DFT results

* Sr8S2Te5Se in Immm: DFT (PBEsol) calculated energy band gap 1.64 eV
* Co$_{10}$MoWSi$_{8}$ in I4/mmm: DFT (PBEsol) formation energy -0.47 eV/atom
* monoclinic Pb₄SSeTe₂(010) slab in C2/m, t_film = 4.4 Å: r2SCAN meta-GGA average nearest-neighbor distance 2.840 Å, film thickness (nucleus to nucleus) 2.203 Å, smallest interatomic separation 2.711 Å
* WReS$_{4}$ in Pmmn, nanosheet, 3 ML: HSEsol N(E) within ~0.2 eV of E$_{F}$ 0.353 states/eV per atom